| Compound | Symmetry | System | Functional | Remark | Result |
|---|---|---|---|---|---|
| AgP2VS6 | P2/c | - | r2SCAN+D3(BJ) | - | magnetic moment 0.20 μB per atom |
| BaPdAgGa | R3m, rhombohedral | - | TPSS | - | density of states within about 0.2 eV of the Fermi level 0.590 states/eV per atom; mean Fermi velocity 5.257 10⁵ m/s |
| ordered Cs0.5Li0.5O | C2/c, monoclinic | - | DFT (LDA) | doubtful: it includes the strain energy of another functional's geometry | formation energy -1.53 eV per atom |
| LiSmS2 | Fd-3m | - | DFT-HSE06 | - | magnetic moment 1.25 μB per atom |
| NiCo4 | I4/mmm | - | PET-OMat-S (machine-learned potential) | - | volume 10.8 Å³ per atom |
| TaWCo3 | Cc, monoclinic | - | HISS | - | density of states within about 0.2 eV of the Fermi level 0.433 states/eV per atom |
| Mg2Cd5Te7 | R3m, rhombohedral | +2.25% biaxial strain in the (0001) plane, other dimensions held | PET-MAD-S 1.6 (machine-learned potential) | - | energy relative to the unstrained cell 8.739 meV/atom; mean in-plane stress, positive in tension 1.738 GPa |
| TiNi2In | P4/mmm | - | BEEF-vdW | - | density of states within about 0.2 eV of the Fermi level 0.622 states/eV per atom; mean Fermi velocity 3.277 10⁵ m/s |